[GGA-PBEsol] AlCl3, two-dimensional crystal, +2% biaxial strain in its plane: hole mass (harmonic mean over directions) = 2.063 m_e, energy relative to the unstrained cell = 4.663 meV/atom, mean in-plane stress, positive in tension = 0.996 N/m
[GGA-PBE] SiO2 in No. 46, -1.6% biaxial strain in the (001) plane (remark: doubtful): hole mass (harmonic mean over directions) = 3.442 m_e
[optB88-vdW] ordered AgTa0.5Nb0.5O3 in No. 148, -1% uniaxial strain along [0001]: hole mass (harmonic mean over directions) = 1.979 m_e
[PW91] YGa2N3 in P-3m1: hole mass (harmonic mean over directions) = 0.689 m_e
[optB88-vdW] Sr2HfTiO6 in C2/m (remark: doubtful): hole mass (harmonic mean over directions) = 1.785 m_e
[r²SCAN] GeSi7 in Pmm2, +1.5% shear strain between [100] and [010]: hole mass (harmonic mean over directions) = 0.205 m_e, energy relative to the unstrained cell = 0.748 meV/atom, shear stress = 0.782 GPa
[AM05] ScInGaN3 in P3m1: hole mass (harmonic mean over directions) = 0.674 m_e
[GGA-PBEsol] HgZn5S6 in No. 6, on the lattice of HgZn5Se6: hole mass (harmonic mean over directions) = 0.304 m_e
[GGA-PBE] ordered Sn0.0625Ge0.0625Si0.875 in No. 111: hole mass (harmonic mean over directions) = 0.214 m_e
[GGA-PBEsol] Ga2AsCl in No. 31, +2% biaxial strain in the (001) plane: hole mass (harmonic mean over directions) = 0.413 m_e, energy relative to the unstrained cell = 2.182 meV/atom, mean in-plane stress, positive in tension = 0.762 GPa
[GGA-PBEsol] SbAsV2O8 in No. 1 (remark: doubtful): hole mass (harmonic mean over directions) = 1.512 m_e
[GLLB-SC] Pb6SeTe5 in C2/m (remark: doubtful): hole mass (harmonic mean over directions) = 0.155 m_e
[r²SCAN] Sr2AlTaO6 in No. 123 (remark: doubtful): hole mass (harmonic mean over directions) = 1.378 m_e
[DFT-LDA] ScInO3 in Cm: hole mass (harmonic mean over directions) = 2.634 m_e
[PBE+rVV10L] ordered GaTe0.25Se0.75 in No. 156, -1.2% uniaxial strain along [11-20]: hole mass (harmonic mean over directions) = 0.200 m_e
[PW91] pyrargyrite Ag3SbS3, at 0.5 GPa: hole mass (harmonic mean over directions) = 0.526 m_e
[mBJ] La2PbSnO6 in No. 148: hole mass (harmonic mean over directions) = 2.132 m_e
[GGA-PBEsol] Ba2ScTaO6 in No. 123 (remark: doubtful): hole mass (harmonic mean over directions) = 1.668 m_e
[GGA-PBE] Zr2PtNiSn2 in No. 160, -3% uniaxial strain along [1-100]: hole mass (harmonic mean over directions) = 0.557 m_e, energy relative to the unstrained cell = 10.08 meV/atom, uniaxial stress, positive in tension = -5.173 GPa
[GGA-PBEsol] LaBiAl2O6 in No. 155, +3.38% shear strain between [1-100] and [0001] (remark: doubtful: the cells may differ in a second way, such as a distortion that only some of them made, so their differences needn't come from the stated change): hole mass (harmonic mean over directions) = 1.429 m_e, energy relative to the unstrained cell = 2.412 meV/atom, shear stress = 3.006 GPa
[r²SCAN+rVV10] α-GeSe in Pnma, +0.75% uniaxial strain along [001]: hole mass (harmonic mean over directions) = 1.035 m_e, energy relative to the unstrained cell = 0.002 meV/atom, uniaxial stress, positive in tension = 0.140 GPa
[r²SCAN+D3(BJ)] Al2B2N3P in No. 187: hole mass (harmonic mean over directions) = 0.256 m_e
[GGA-PBE] SnZrTiS6, sheet: hole mass (harmonic mean over directions) = 0.271 m_e
[TASK] PbGeSiN4 in No. 24 (remark: doubtful): hole mass (harmonic mean over directions) = 4.268 m_e
[r²SCAN+D3(BJ)] ordered InSe0.75S0.25 in No. 8: hole mass (harmonic mean over directions) = 0.263 m_e
[PW91] ordered MgS0.75Te0.25 in No. 6, +1.5% uniaxial strain along [010]: hole mass (harmonic mean over directions) = 0.716 m_e
[GGA-PBE] Pd3Nb2Se8 in Pbam, -3.6% biaxial strain in the (010) plane (remark: doubtful: the gap is so narrow that the bands may be inverted): hole mass (harmonic mean over directions) = 0.979 m_e
[revPBE] ordered AlAs0.5Sb0.5 in No. 115, +3% biaxial strain in the (001) plane: hole mass (harmonic mean over directions) = 0.141 m_e, energy relative to the unstrained cell = 13.11 meV/atom, mean in-plane stress, positive in tension = 2.480 GPa
[GGA-PBEsol] ordered CuIn0.25Ga0.75O2 in No. 164, +1% biaxial strain in the (10-10) plane (remark: doubtful): hole mass (harmonic mean over directions) = 1.747 m_e
[DFT-LDA] Cs2Ge2Cl3Br3 in Cm (remark: doubtful: the gap is so narrow that the bands may be inverted): hole mass (harmonic mean over directions) = 0.033 m_e
[mBJ] NaGaH4 in No. 137: hole mass (harmonic mean over directions) = 1.253 m_e
[DFT-LDA] ScN in P63/mmc (remark: doubtful: the gap is so narrow that the bands may be inverted): hole mass (harmonic mean over directions) = 0.333 m_e